Calculated properties

W3MoS3Se5 (space group Pm) was studied in BEEF-vdW, where its calculated largest spacing between adjacent energy levels near the Fermi level equals 1.112 eV and its calculated electronic gap between occupied and empty levels equals 1.112 eV. Within vdW-DF, a nanosheet of AsP (space group C2/m) (2 layers) is found to have an E_vac − E_VBM of 5.18 eV.